DFT results

When the reaction C4H10O3P* + H2O → BuPO3H2 + OH* at a full inhibitor layer of butylphosphonic acid (bound by BuPO3H2 + OH* → PC4H10O3* + H2O; 4.5 per nm²) on m-ZrO2(-111) hydroxylated with 4.5 bridging OH nm⁻² (surface cell area 1.33 nm², p = 10 Pa) is calculated with transition-state theory on ωB97M-V//r2SCAN+rVV10 (remark: r2SCAN+rVV10 missed its lab check on layers' densities and losses; a higher saddle may lie on the way; the reference surface relaxed to a lower form), the Arrhenius activation energy of the surface reaction starting from the adsorbed state at 250 °C is 0.80 eV, the log10(k/s⁻¹) from the adsorbed state at 250 °C is 4.2, the log10(k_rev/s⁻¹) at 250 °C is 12.6 and the lg of the reactive collision probability at the surface at 250 °C is -14.8.

We ran transition-state theory on rev-vdW-DF2//r2SCAN+rVV10 on the reaction HfCl4 → HfCl3* + Cl* at a full inhibitor layer of diethyl sulfide (bound by Et2S → C4H9S* + ½ H2; 2.7 per nm²) on clean copper (111) surface (surface cell area 1.48 nm², p = 10 Pa) (remark: not checked against measurements; a higher saddle may lie on the way; the inhibitors move aside, over an unknown barrier; with estimated vibrations) and found that its Arrhenius activation energy of the surface reaction starting from the adsorbed state at 250 °C is 0.37 eV, its log10(k/s⁻¹) from the adsorbed state at 250 °C is 9.5, its log10(k_rev/s⁻¹) at 250 °C is 11.4 and its log10 of the forward rate per site in s⁻¹ at 250 °C, ignoring the reverse reaction is 2.9.

We ran transition-state theory on rev-vdW-DF2//r2SCAN+rVV10 on the reaction O-H* + TaCl5 → O-TaCl4* + HCl on SiOCH, modeled as methylated amorphous SiO2 with 2.8 Si-CH3 and 1.4 OH per nm² (surface cell area 1.45 nm², p = 10 Pa) (remark: this method missed its lab check on sticking probabilities; one patch of a glass that a learned potential made; the slab may have a lower form) and found that its Arrhenius activation energy of the surface reaction starting from the adsorbed state at 250 °C is 0.43 eV, its log10(k/s⁻¹) from the adsorbed state at 250 °C is 8.6, its log10(k_rev/s⁻¹) at 250 °C is 9.9 and its lg of the reactive collision probability at the surface at 250 °C is -2.3.

We ran transition-state theory on rev-vdW-DF2//r2SCAN+rVV10 on the reaction MoOF4 → MoF4* + O* at a full inhibitor layer of acetic acid (bound by AcOH → C2H3O2* + ½ H2; 7.4 per nm²) on clean tungsten (110) surface (surface cell area 1.48 nm², p = 10 Pa) (remark: not checked against measurements; each molecule is taken to wait as the bound ion; from a constrained structure, not a true saddle; the adsorbed precursor is ionized, so this holds only at about one per cell; the inhibitors move aside, over an unknown barrier; with estimated vibrations) and found that its Arrhenius activation energy of the surface reaction starting from the adsorbed state at 400 °C is 2.83 eV, its log10(k/s⁻¹) from the adsorbed state at 400 °C is -10.5 and its log10 of the forward rate per site in s⁻¹ at 400 °C, ignoring the reverse reaction is -14.2.